Computed values

| formula | symmetry | case | functional | result |
|---|---|---|---|---|
| Ag2MnCr2S6 | C2/m, monoclinic | at T = 600 K | r2SCAN | cubic anharmonic force as a percentage of the harmonic force at classical thermal displacements 24; percent of heat-carrying phonon scattering due to four-phonon processes 23; coherences' conductivity κC as a percentage of total lattice thermal conductivity 10 |
| CaNi2P2 | I4/mmm, tetragonal | - | r2SCAN | relative increase in electrical resistivity with temperature at 300 K 0.38 % per K; ρ(77 K) 1.8 μΩ·cm; electrical resistivity ρ at 300 K of a 8 nm wire oriented along the most favourable of the three axes 20 μΩ·cm; electronic mean free path λ at T = 300 K weighted by contribution to the current 9.9 nm; τ_Drude (300 K) 16 fs; electronic contribution to the thermal conductivity at 300 K (Wiedemann–Franz law) 52 W/m-K |